DFT results

r2SCAN meta-GGA predicts that HfSiS [Pnma] has a magnetic moment of 0.00 μB/atom. r2SCAN+U predicts that CdCrO4 [Cmcm] has a magnetic moment of 0.00 μB/atom. r2SCAN meta-GGA predicts that NiRuF₈ [C2/m] (remark: the magnetic order is undecided) has a magnetic moment of 0.00 μB/atom. r2SCAN+rVV10 gives CsBiHf₂O₆ [R3m] a magnetic moment of 0.00 μB/atom.